DFT results

PET-OMat-S (machine-learned potential) run on SnC8Si [P1], P1 order with 80% unlike pairs finished: bulk modulus B = 253 GPa
PBE+D3(BJ) run on monoclinic PTaBr8 [P2/m] finished: bulk modulus B = 16 GPa
PET-MAD-S 1.6+D3(BJ) (machine-learned potential) run on trigonal InGaAlN3 [P3m1] finished: bulk modulus B = 180 GPa
PET-MAD-S 1.6 (machine-learned potential) run on cubic Sn4GeC3 [P-43m] finished: bulk modulus B = 100 GPa